First-principles data

ωB97M-V/C-PCM//B3LYP-D4 predicts that Al–N bond cleavage in Al(NH<sub>2</sub>)<sub>2</sub>(NH<sub>3</sub>)-NHAl(NH<sub>2</sub>)<sub>2</sub>(NH<sub>3</sub>) (a cluster model of AlN) by HF together with H<sub>3</sub>O⁺ in aqueous solution (1 M pre-complexed etchant, +3 explicit H2O, new metal-ligand bond forms first) (remark: this method missed its lab check; the change with temperature is unreliable; the metal has fewer neighbors than in many solids, so may react far more easily than its film; the metal may hold too few waters; ωB97M-V's barriers on metals are below measured ones; forms with a further bridge, which can be much lower, were left out) has a log10 of the Eyring rate constant per bond (s⁻¹) at 80 °C and 1 M preassociated etchant of 1.9.
r2SCAN-D4/SMD//B3LYP-D4 gives aqueous Zn-S scission with H<sub>3</sub>PO<sub>4</sub> as the etching species (Zn(OH)(H<sub>2</sub>O)<sub>2</sub>-SH cluster for ZnS) (3 additional explicit H₂O, etchant at 1 mol L⁻¹, path starting with binding of the new group at the metal center) (remark: this method missed its lab check; the change with temperature is unreliable; the metal has fewer neighbors than in many solids, so may react far more easily than its film; the metal may hold too few waters; ωB97M-V's barriers on metals are below measured ones) a log₁₀(k<sub>TST</sub>/s⁻¹) per bond (80 °C, [etchant] = 1 M) of 4.9 and a log₁₀(k<sub>TST</sub>/s⁻¹) per bond (160 °C, [etchant] = 1 M) of 6.4.
LC-ωPBE-D3(BJ)/SMD//B3LYP-D4 gives the acetic acid-assisted hydrolysis of the Si-N bond of Si(NHSiH<sub>3</sub>)<sub>2</sub>(OH)-NHSiH<sub>3</sub> (a cluster model of silicon nitride) in aqueous solution (associative pathway, 3 additional explicit waters, etchant concentration 1 mol/L) (remark: this method missed its lab check; the change with temperature is unreliable; ωB97M-V's Si-N barriers are far below those from measured etch rates) a log₁₀(k<sub>TST</sub>/s⁻¹) per bond (80 °C, [etchant] = 1 M) of 2.2.
LC-ωPBE-D3(BJ)/SMD//B3LYP-D4 gives HF-induced Si-Br cleavage in Si(SiH<sub>3</sub>)<sub>3</sub>-Br (halogen-etched Si cluster model, aqueous) (associative pathway, 4 additional explicit waters, etchant concentration 1 mol/L) (remark: this method missed its lab check; the change with temperature is unreliable; rough, as its top isn't a saddle) a log₁₀(k<sub>TST</sub>/s⁻¹) per bond (80 °C, [etchant] = 1 M) of 6.6.
PBE0-D3(BJ)/SMD//B3LYP-D4 gives the wet-etch step in which aqueous HF cleaves the Si-H bond on silicon (modeled as the cluster Si(SiH<sub>3</sub>)<sub>3</sub>-H) (1 extra explicit H2O, etchant concentration 1 mol/L, direct, adduct-free) (remark: this method missed its lab check; the change with temperature is unreliable) a log₁₀(k<sub>TST</sub>/s⁻¹) per bond (80 °C, [etchant] = 1 M) of -10.5.
LC-ωPBE-D3(BJ)/SMD//B3LYP-D4 predicts that the aqueous-phase HF attack that cleaves the Zr–O bond of the Zr-silicate model cluster Zr(OSiH<sub>3</sub>)<sub>2</sub>(OH)-OSiH<sub>3</sub> (3 additional explicit H₂O, etchant at 1 mol L⁻¹, path starting with binding of the new group at the metal center) (remark: this method missed its lab check; the change with temperature is unreliable; the metal has fewer neighbors than in many solids, so may react far more easily than its film; the metal may hold too few waters; ωB97M-V's barriers on metals are below measured ones; forms with a further bridge, which can be much lower, were left out) has a log₁₀(k<sub>TST</sub>/s⁻¹) per bond (80 °C, [etchant] = 1 M) of 4.8.
ωB97M-V/C-PCM//B3LYP-D4 gives the aqueous cleavage of the Si-C bond of SiF3-C(SiH3)3 (a cluster model of SiC or SiCO) by HF (3 further explicit waters, etchant at 1 mol/L, associative path) (remark: this method missed its lab check; the change with temperature is unreliable) a log₁₀(k<sub>TST</sub>/s⁻¹) per bond (80 °C, [etchant] = 1 M) of -9.7.
LC-ωPBE-D3(BJ)/SMD//B3LYP-D4 gives Si–N bond cleavage by HF together with H<sub>3</sub>O⁺ in the silicon nitride cluster model Si(NHSiH<sub>3</sub>)<sub>2</sub>(NH<sub>2</sub>)-NH<sub>2</sub> in aqueous solution (3 extra explicit H2O, [preassociated etchant] = 1 M, associative mechanism) (remark: this method missed its lab check; rough, as its top isn't a saddle; ωB97M-V's Si-N barriers are far below those from measured etch rates) a log10 of the Eyring rate constant per bond (s⁻¹) at 25 °C and 1 M preassociated etchant of 5.6.
LC-ωPBE-D3(BJ)/SMD//B3LYP-D4 gives the aqueous cleavage of the Si-O bond of Si(OH)3-OH by water (helped by NH4⁺) (associative pathway, 3 additional explicit waters, etchant concentration 1 mol/L) (remark: this method missed its lab check; the change with temperature is unreliable) a log₁₀(k<sub>TST</sub>/s⁻¹) per bond (80 °C, [etchant] = 1 M) of -2.2.
LC-ωPBE-D3(BJ)/SMD//B3LYP-D4 gives the aqueous reaction of HF with Si(NH<sub>2</sub>)<sub>2</sub>(OH)–NHSiH<sub>3</sub> (a molecular model of silicon nitride) to cleave the Si–N linkage (associative pathway, 4 additional explicit waters, etchant concentration 1 mol/L) (remark: this method missed its lab check; the change with temperature is unreliable; probably overstates the barrier, as another protonated group would leave first; ωB97M-V's Si-N barriers are far below those from measured etch rates) a log₁₀(k<sub>TST</sub>/s⁻¹) per bond (80 °C, [etchant] = 1 M) of 5.2.
ωB97M-V/C-PCM//B3LYP-D4 gives the aqueous etch step in which F⁻ breaks the Si-O bond of Si(OH)<sub>3</sub>-OH (etchant at 1 mol/L, no additional explicit waters, associative path) (remark: this method missed its lab check; the change with temperature is unreliable; with so few waters the barrier may be far off) a log₁₀(k<sub>TST</sub>/s⁻¹) per bond (80 °C, [etchant] = 1 M) of 4.0.
r2SCAN-D4/SMD//B3LYP-D4 predicts that aqueous Ga-N scission with H<sub>3</sub>PO<sub>4</sub> as the etching species (GaCl<sub>2</sub>(H<sub>2</sub>O)-NH<sub>2</sub> cluster for GaN) (3 additional explicit H₂O, etchant at 1 mol L⁻¹, path starting with binding of the new group at the metal center) (remark: this method missed its lab check; the change with temperature is unreliable; the metal has fewer neighbors than in many solids, so may react far more easily than its film; the metal may hold too few waters; ωB97M-V's barriers on metals are below measured ones) has a log₁₀(k<sub>TST</sub>/s⁻¹) per bond (80 °C, [etchant] = 1 M) of 6.2 and a log₁₀(k<sub>TST</sub>/s⁻¹) per bond (160 °C, [etchant] = 1 M) of 6.0.